1. orthorhombic Pb₅SnS₃Se₃ (Pmm2), N on the S site (N_S) (site 1 of 3), substituted fraction x = 1/12: r²SCAN (remark: doubtful) substitution energy 3.46 eV
2. Sc3AlN4 (Pmmn), (001) surface, 12.3 Å film: HSE06 E_surf 2.81 J/m^2